Calculated properties

Q: What does PET-OMAD-S (machine-learned potential) give for an ultrathin sheet of Zr₃Se₄S₂ (remark: doubtful: the cell and its end members may not have kept one structure)?
A: The mixing energy relative to isostructural ZrSe₂ and ZrS₂ sheets is -1.738 meV per atom.